Computed values

We ran r²SCAN on a ruthenium substitutional on scandium (site 2 of 3) in B-type Sc2O3 (C2/m, no. 12) (1/12 substitution) and found that its net spin moment of the cell is 1 μB and its largest spin moment on one atom is 0.727 μB.

When the magnesium zinc oxide Mg6ZnO7 (I4/mmm, no. 139) is calculated with LDA, the calculated widest gap near the Fermi level is 3.011 eV and the calculated gap between filled and empty levels is 3.011 eV.

When the (001) surface of VGe (P213) (7.2 Å film) is calculated with PBEsol, the density of states within about 0.2 eV of the Fermi level is 0.760 states/eV per atom.

When a neutral N vacancy (next to 2 Al) in In2Al3N5 (C2) (30-atom cell) is calculated with r²SCAN (remark: doubtful: the result may have an error that comes from the set-up or the analysis), the mean outward shift of the defect site's first shell of neighbours is 0.134 Å.

When Ti substituting for Hg in stannite Cu2HgSiTe4 (I-42m) (1 in 4) is calculated with r²SCAN, the lattice constant a is 6.153 Å, the lattice constant c is 11.81 Å, the mean distance from the doped site to its 4 nearest neighbours is 2.788 Å and the change in volume per atom is -0.243 %.

We ran r²SCAN on N substituting for O (4-fold site) in Cu2WO5 (C2/m) (1 in 20) and found that its lattice constant a is 9.495 Å, its lattice constant b is 6.505 Å, its lattice constant c is 8.126 Å, its mean distance from the doped site to its 4 nearest neighbours is 1.902 Å and its change in volume per atom is 0.152 %.

When the scandium germanide ScGe2 (Cmcm, no. 63) is calculated with BEEF-vdW, the density of states within about 0.2 eV of the Fermi level is 0.385 states/eV per atom.

We ran r2SCAN+SOC on a two-dimensional (2D) nanosheet of hafnium tantalum titanium selenide HfTa2TiSe8 (Cm, no. 8) (2 ML) and found that its work function is 5.09 eV.

When the Rh-Co compound RhCo (P3m1, no. 156) is calculated with PET-OMat-S (machine-learned potential), the shear modulus (Hill average) is 100.5 GPa, the Young's modulus (Hill average) is 256.1 GPa, the elastic constant C11 is 349.2 GPa, the elastic constant C12 is 117.5 GPa, the elastic constant C13 is 102.3 GPa and the elastic constant C33 is 352.9 GPa.

We ran HISS+SOC on a neutral sulfur vacancy (next to 2 Cd and 2 Zn) in Cd2ZnS2Se (R3, no. 146) (48-atom supercell) and found that its calculated widest gap near the Fermi level is 2.374 eV and its calculated gap between filled and empty levels is 2.374 eV.

When a two-dimensional (2D) nanosheet of CaPS3 is calculated with PBEsol+D3(BJ), the ionization potential is 6.83 eV.

When Ba6SbAsCl2Br4 (I4/mmm, no. 139) is calculated with DD-r2SCANH, the calculated band gap is 2.09 eV.

When CdSnAsSb (Cc) is calculated with PET-MAD-S 1.6+D3(BJ) (machine-learned potential), the volume is 30.9 Å³ per atom.

We ran HSE06 on the Co-V compound CoV (Pm-3m, no. 221) and found that its net magnetic moment is 1.01 μB per atom.

When the Fe-Pt-Ni compound FePt2Ni8 (C2/m, no. 12) is calculated with PBEsol, the lowest optical phonon at the zone centre (negative if imaginary) is 112.3 cm⁻¹.

When YRhPO (P4/nmm) is calculated with r²SCAN, the calculated band gap is 0.00 eV.

We ran MS-B86bl on the (11-20) surface of SrIrZn2 (R-3m) (4.3 Å film) and found that its work function is 2.91 eV.

When LiCu2TaSeS3 (Cm, no. 8) is calculated with PBEsol, the mean electronic relative permittivity is 5.176 and the long-wavelength refractive index (mean over directions) is 2.275.

We ran r²SCAN on the (001) surface plane of Au-Ag-In compound Au5Ag2In3 (C2/c, no. 15) (d_slab = 7.7 Å) and found that its work function is 4.45 eV.

We ran r²SCAN on the (001) surface of Ni4S (P-421c) (5.0 Å film) and found that its surface energy is 1.43 J/m².

When the (11-20) surface plane of GeSi6C (R3m, no. 160) (d_slab = 5.5 Å) is calculated with r²SCAN, the mean distance to the nearest neighbour is 2.163 Å, the distance between the film's outermost nuclei is 4.514 Å and the shortest distance between two atoms is 1.564 Å.

When the yttrium iridium oxide Y2Ir2O7 (Fd-3m, no. 227) is calculated with SevenNet-l3i5 (machine-learned potential), the formation energy is -2.05 eV per atom.

We ran r2SCAN+D3(BJ) on Sc3CF3 (R-3) and found that its density of states within about 0.4 eV of the Fermi level is 0.392 states/eV per atom.

We ran HSE06 on a manganese substitutional on zirconium (8-fold site) in Zr3GeO8 (I-42m, no. 121) (1/6 substitution) (remark: doubtful) and found that its calculated widest gap near the Fermi level is 1.534 eV.

We ran MACE-MPA-0 (machine-learned potential) on Ti2TaRh3 (P4/mmm) and found that its volume is 15.2 Å³ per atom.

When the (010) surface plane of Fe2P2O7 (C2/m, no. 12) (d_slab = 8.0 Å) is calculated with r²SCAN, the ionization potential is 4.22 eV.

When a chlorine substitutional on tellurium in Y2TeSe (P4mm, no. 99) (1/8 substitution) is calculated with PBEsol, the density of states within about 0.4 eV of the Fermi level is 0.503 states/eV per atom.

When Cu2InAlS2Se2 (C2, no. 5) is calculated with MACE-MPA-0 (machine-learned potential), the volume is 22.0 Å³ per atom.

We ran LDA on Tl3AsSe3 (R3m, no. 160) (remark: doubtful: it includes the strain energy of another functional's geometry) and found that its formation energy is -0.19 eV per atom.

When a selenium substitutional on iodine in RbSr2O6I (R-3, no. 148) (1/4 substitution) is calculated with r2SCAN+D3(BJ)-ATM, the calculated widest gap near the Fermi level is 2.905 eV and the calculated gap between filled and empty levels is 0.186 eV.

When Ge substituting for Be in BeO (P42/mnm) (1 in 16) is calculated with r²SCAN, the lattice constant a is 4.719 Å, the lattice constant c is 2.710 Å, the mean distance from the doped site to its 4 nearest neighbours is 2.028 Å and the change in volume per atom is 5.543 %.

We ran r²SCAN on the (110) surface plane of sodium aluminum selenide NaAlSe2 (I-42d, no. 122) (d_slab = 7.0 Å) and found that its ionization potential is 5.62 eV.